Task: estimate the optB88-vdW//rev-vdW-DF2 result for CH3CCHC(CH3)O(ads) → CH3CCHC(CH2)O(ads) + H(ads) on the Mo(110) surface (remark: not checked against measurements).
Answer: ΔE_rxn (species adsorbed separately) -0.47 eV

Task: estimate the HSE06-D3(BJ)//r²SCAN+rVV10 with a ωB97M-V cluster correction result for the reaction GeCl2(g) → GeCl2* (addition to dangling bonds; the Ge atom bridges the two sites) at the two atoms of one dimer (bare Ge and bare Ge) on 2×1-reconstructed Si(001), otherwise H-terminated (A = 2.36 nm² per surface cell) (remark: not checked against measurements).
Answer: E(product) − E(separated reactants) -1.32 eV

Task: estimate the r²SCAN+rVV10//rev-vdW-DF2 result for the transfer of an hfac ligand from adsorbed AlH(hfac) to the Ru(0001) surface to leave adsorbed AlH (hfac: hexafluoroacetylacetonate) (remark: this method puts whole depositions too far uphill).
Answer: ΔE_rxn (species adsorbed separately) 1.13 eV

Task: estimate the HSE06-D3(BJ)//r²SCAN+rVV10 result for the etch step *ZrF4 + HCl(g) → *ZrF4-Cl + H (on 1 O) (HCl splitting its H-Cl bond) on fluorinated monoclinic ZrO2(-111), with 18.0 F per nm² (at a site with one Zr that starts bonded to O at 1.97, O at 1.99, O at 2.24, F at 2.02, F at 2.07, F at 2.16 and F at 2.36 Å, 1.33 nm² cell) (remark: not checked against measurements; the product is barely a minimum; the surface is metastable, as it has a lower form).
Answer: energy change on forming the product from the separated reactants 1.05 eV

Q: What does rev-vdW-DF2 give for decomposition of adsorbed CCHCHCCHC to adsorbed CCHCHC and adsorbed CHC on Rh(111) with 6.0 preadsorbed O atoms per nm² (in-plane cell area 1.01 nm²) (remark: not checked against measurements)?
A: The ΔE_rxn (species adsorbed separately) is 0.80 eV.

Task: estimate the rev-vdW-DF2//r²SCAN+rVV10 result for the reaction O-H* + CoCp(CO)2 → O-Co(CO)2* + CpH (CoCp(CO)2 = dicarbonyl(cyclopentadienyl)cobalt) on amorphous SiO2 with 4.1×10¹⁴ OH/cm² (A = 1.45 nm² per cell) (remark: not checked against measurements; one patch of a glass that a learned potential made; other bonds change too; the slab has a lower form).
Answer: reaction energy before product desorption, relative to the separated reactants 0.57 eV, reaction energy from the separated reactants to the separated products 1.07 eV and desorption energy of the gaseous by-product 0.49 eV

Task: estimate the optB88-vdW//rev-vdW-DF2 result for the reaction Ir(acac)3* → Ir(CH3C(O)CC(CH3)O)(acac)2* + H* on Ir(111) (acac: acetylacetonate) (remark: this method puts whole depositions too far uphill).
Answer: ΔE_rxn (species adsorbed separately) -0.90 eV

Q: What does r²SCAN+rVV10//rev-vdW-DF2 give for H transfer from adsorbed SiH3Cl to the Ni/Si-terminated NiSi(010) surface (unit cell with b < a < c) to give SiH2Cl* and H* (remark: not checked against measurements)?
A: The ΔE_rxn (species adsorbed separately) is -0.64 eV.